Computed values

compound & symmetry & case & theory & remark & result \\
\hline
rhombohedral gold aluminum carbide Au$_2$Al$_2$C$_3$ & R3m & at 1.5 GPa & DFT-LDA & - & density of states within about 0.2 eV of the Fermi energy 0.406 states/eV per atom \\
PdAlCl6 & P-1 & - & DFT (PBEsol) & doubtful: the average over energy may be far from the value at the Fermi level itself, and can even change the other way & density of states within about 0.2 eV of the Fermi energy 0.647 states/eV per atom \\
rhombohedral SnSi$_8$C & R3m & - & DFT-LDA & - & density of states within about 0.2 eV of the Fermi energy 0.109 states/eV per atom \\
tetragonal Ti-Ta-Re compound TiTa$_4$Re$_5$ & P4/mmm & on the lattice of TiTa4Mn5 & LAK & - & density of states within about 0.2 eV of the Fermi energy 0.409 states/eV per atom \\
trigonal vanadium iridium nickel silicide V$_2$IrNi$_2$Si$_4$ & P3m1 & - & DFT-LDA & - & density of states within about 0.2 eV of the Fermi energy 0.694 states/eV per atom; spin polarization near the Fermi level 18.35 %; largest on-site spin moment 0.414 μ_B \\
tetragonal Sr-Ir-Pt-In compound Sr$_2$IrPt$_3$In$_4$ & P$\bar{4}$m2 & on the lattice of Sr2IrPt3Al4 & r2SCAN meta-GGA & doubtful & density of states within about 0.2 eV of the Fermi energy 0.365 states/eV per atom \\
hexagonal zirconium molybdenum carbide Zr$_2$MoC$_2$ & P$\bar{6}$m2 & - & BEEF-vdW & - & density of states within about 0.2 eV of the Fermi energy 0.392 states/eV per atom \\
rhombohedral InGa$_2$B$_2$Bi$_5$ & R3m & on the lattice of InGa2B2Sb5 & DFT (PBEsol) & - & density of states within about 0.2 eV of the Fermi energy 0.194 states/eV per atom \\
orthorhombic Ru-Co compound Ru$_4$Co & Immm & - & vdW-DF-cx & - & density of states within about 0.2 eV of the Fermi energy 1.138 states/eV per atom \\
tetragonal CdSnTeSe & P4/mmm & at 1 GPa & HSE06 hybrid DFT & - & density of states within about 0.2 eV of the Fermi energy 0.130 states/eV per atom \\
tetragonal Ca-Ga-Pb compound Ca$_5$Ga$_4$Pb & P4/mmm & - & DFT (PBEsol) & - & density of states within about 0.2 eV of the Fermi energy 0.425 states/eV per atom \\
tetragonal Pd-Al compound Pd$_7$Al & I4/mmm & - & r2SCAN meta-GGA & - & density of states within about 0.2 eV of the Fermi energy 1.024 states/eV per atom \\